At the r2SCAN level, Li₄O₈Pt₃ (R3̄m) shows an O Bader charge of -1.04 e.
At the PBE level, Ca₃Mg (Pm3̄m) shows a net spin moment of 0.00 Bohr magnetons per atom.
At the PBE level, CdI2-type FeBr2 (P-3m1) shows a calculated bandgap energy of 0.00 eV.
According to HSE06, Ba₂CdO₆W (R3̄) has a calculated minimum direct band gap of 4.85 eV, a calculated band gap including spin-orbit coupling of 4.59 eV, a calculated density of 7.60 g/cm3 and an energy relative to the most stable decomposition products of -29 meV atom⁻¹.
According to an optimally tuned hybrid with spin-orbit coupling, K2LiTlCl6 (Fm-3m) has a calculated bandgap energy of 4.58 eV.
At the r2SCAN level, CdCr₂Se₄ spinel shows a formation enthalpy of -0.84 eV atom⁻¹.
At the r2SCAN level, AsF₆In (R3̄) shows a volume of 15.1 Å^3/atom.
According to r2SCAN, LiBaN (P42/mmc) has a calculated density of 4.25 g/cm3, a cohesive energy of 3.29 eV atom⁻¹ and a density of states at the Fermi level of 0.04 per eV per atom.
According to HSE06, Tl2PdI4Br2 (Pc) has a calculated minimum direct band gap of 0.99 eV.
At the r2SCAN level, LuHfTaO6 (Cm) shows a volume of 11.6 Å^3/atom.
At the r2SCAN+U level, CsO₃RbV (Amm2) (remark: the magnetic order is undecided) shows a net spin moment of 0.17 Bohr magnetons per atom.
According to PET-MAD, harmonic, on a structure that the potential relaxed and DFT didn't, Cu₂K₂S₄Th (C2/m) (element: K) has a one-dimensional root-mean-square displacement of potassium at 298 K (MLIP) of 0.141 angstrom.